HSE06 on r2SCAN geometries predicts that an O atom (bonded to 2 In and 2 Zn at 1.99 to 2.18 Å) in amorphous InGaZnO4 of low density (4.75 g/cm³) (defect-free, quenched sample 7) (remark: such values missed their lab check; a learned potential made the glass) has a ¹⁷O quadrupole coupling C_Q (eQV_zz/h) of 2.69 MHz.
LAK on r2SCAN geometries predicts that an O atom (bonded to 2 In and 2 Zn; 3.68 Å from the defect) at interstitial H (charge -1; as a hydroxyl; nearest metals Zn at 2.3 Å, Ga at 2.5 Å, Zn at 2.6 Å, In at 2.8 Å and Zn at 2.9 Å) in amorphous 4:2:3 indium-gallium-zinc oxide (remark: such values missed their lab check; a learned potential made the glass; it may ionize in a larger cell; metals trap two of the electrons, and in HSE06 such forms are almost never as stable as charge +1; includes a lasting rearrangement of the glass) has a ¹⁷O quadrupole coupling C_Q (eQV_zz/h) of -1.02 MHz.